First-principles data

When As_{Si}-N_{i} in diamond cubic elemental silicon (No. 227) (charge 0, Cs symmetry, local vibrational mode: the highest of 3) is calculated with RPBE at r²SCAN's lattice, the harmonic frequency calculated in the 64-atom host supercell with one k-point is 973 cm^-1.
When the point defect C_{O} in alpha-quartz silicon dioxide (No. 154) (charge +2, C1 symmetry, local vibrational mode: the only one found about its light atoms, mainly a stretch of O-C) is calculated with DFT-r2SCAN (remark: its lab check passed, but had no case like this; further local modes may be missing), the harmonic frequency is 1480 cm^-1, the ω_harm (¹²C → ¹³C at the defect's C) is 1447 cm^-1 and the harmonic vibrational frequency with ¹⁸O substituted for ¹⁶O at an O site 1.27 Å from the defect C atom is 1448 cm^-1.